compound; symmetry; system; method; remark; result
CoS₂Cl₂; C2/m, No. 12; -; LDA+U; -; hole mass (harmonic mean over directions) 0.903 m_e
Ti₂Mn₂Ir₂ZnAl; P-4m2, No. 115; neutral v_Al defect, cell size N_atoms = 32; r²SCAN+rVV10; doubtful; "density of states within about 0.4 eV of the Fermi level 0.618 states/eV per atom; spin polarisation near the Fermi level -4.94 %; net spin moment of the cell 29.79 μB; largest spin moment on one atom 3.949 μB"
Hf₂CrN₃; I4/mmm, No. 139; -; PET-OMat-S (machine-learned potential); -; "shear modulus (Hill average) 130.4 GPa; Young's modulus (Hill average) 330.7 GPa; elastic constant C11 441.0 GPa; elastic constant C12 160.6 GPa; elastic constant C13 132.5 GPa; elastic constant C33 408.3 GPa"
HCuOF; P2₁/c, No. 14; Ag_Cu defect, 1-in-8 replacement; PBEsol; doubtful; computed widest gap near the Fermi level 1.887 eV
(110)-oriented Ti₂CO surface; I4₁/amd, No. 141; slab thickness = 4.5 Å; PBEsol; -; surface energy 2.99 J/m2
Hf₂O; P4₂/mnm, No. 136; -; LDA; -; computed band gap 0.00 eV
ScNb₂B₆; P-31m, No. 162; -; HSE06; -; density of states within about 0.4 eV of the Fermi level 0.194 states/eV per atom
Sc₃Bi₂Te; C2/c, No. 15; -; MACE-MPA-0 (machine-learned potential); -; "shear modulus (Hill average) 35.94 GPa; Young's modulus (Hill average) 89.68 GPa; highest zone-centre vibration of the computed cell 196.2 cm⁻¹; Poisson's ratio (Hill average) 0.247; longitudinal speed of sound in a polycrystal 3.903 km/s; transverse speed of sound in a polycrystal 2.261 km/s"
BaTiPt; P4/nmm, No. 129; -; HSE06; -; computed band gap 0.00 eV
Pb₅SnSSe₅; P1, No. 1; Bi_Pb defect (site 4 of 5), 1-in-15 replacement; r2SCAN; -; "computed widest gap near the Fermi level 0.424 eV; computed gap between filled and empty levels 0.000 eV"
Sn₃Ge₈Si; Pmm2, No. 25; -; r2SCAN; -; "lattice constant a 4.139 Å; lattice constant b 4.166 Å; lattice constant c 17.75 Å"
(100)-oriented CdZn₄Se₄Te surface; I-4m2, No. 119; slab thickness = 4.1 Å; r2SCAN; -; "mean distance to the nearest neighbour 2.421 Å; distance between the film's outermost nuclei 2.822 Å; shortest distance between two atoms 2.367 Å"
(100)-oriented LaCoNiP₂ surface; I-4m2, No. 119; slab thickness = 5.7 Å; BEEF-vdW; -; density of states within about 0.2 eV of the Fermi level 0.521 states/eV per atom
YAgAl; P-6m2; -; MACE-MPA-0 (machine-learned potential); -; "elastic constant C44 40.91 GPa; Poisson's ratio (Hill average) 0.259; longitudinal speed of sound in a polycrystal 4.518 km/s; transverse speed of sound in a polycrystal 2.575 km/s; elastic Debye temperature 304.3 K"
ScPdNi₂; P4/mmm, No. 123; neutral v_Ni defect, 32-atom supercell, referenced to the pure elements; r2SCAN; doubtful; defect formation energy 1.24 eV
CaLaRh4In2; P-6m2; -; PBEsol; -; "density of states within about 0.2 eV of the Fermi level 0.613 states/eV per atom; shear modulus (Hill average) 36.09 GPa; Young's modulus (Hill average) 94.07 GPa; elastic constant C11 157.5 GPa; elastic constant C12 70.91 GPa; elastic constant C13 51.00 GPa"
IrP₂ (iridium diphosphide); P2₁/c, No. 14; -; SevenNet-l3i5 (machine-learned potential); -; volume 15.5 Å³/atom
CaAgZn4; F-43m; Sr substituting for Ca, 1 in 4; PET-OMat-S (machine-learned potential); -; substitution energy 0.34 eV
(10-10)-oriented HfMo₂N₃ surface; P6₃22, No. 182; slab thickness = 4.3 Å; r²SCAN+SOC; -; work function 3.43 eV
CoTeBr; C2/m, No. 12; sheet, 3 monolayers; r²SCAN+rVV10; -; ionization energy 5.39 eV
(110)-oriented Sc₂HfIn surface; P4/mmm, No. 123; slab thickness = 6.9 Å; HSE06; -; work function 3.76 eV
(001)-oriented Co₈Au surface; I4/mmm, No. 139; slab thickness = 3.5 Å; PBEsol+DMFT; -; "largest lasting moment of a d shell in the paramagnet 1.430 μB; largest instantaneous moment of a d shell 1.804 μB; mass enhancement of the quasiparticles 4.913"
TiMoC; -; (110) film, approx. thickness 8 Å, V instead of the outermost Ti; HSE06; doubtful: this k-mesh is coarse for a metal; work function 3.79 eV
PdCu₂Sn₄; R-3m, No. 166; -; MACE-MPA-0 (machine-learned potential); -; bulk modulus 68 GPa